[rev-vdW-DF2] Mo(PhEt)2 adsorbed on Mo(110) precovered with 4.6 H per nm², 1.75 nm² cell, PhEt: ethylbenzene: closest C(ads)–Mo(surf) contact = 2.26 Å, closest H(ads)–Mo(surf) contact = 2.17 Å, length of the longest C-C bond within the adsorbed species = 1.53 Å, longest Mo-C bond length in the adsorbate = 2.44 Å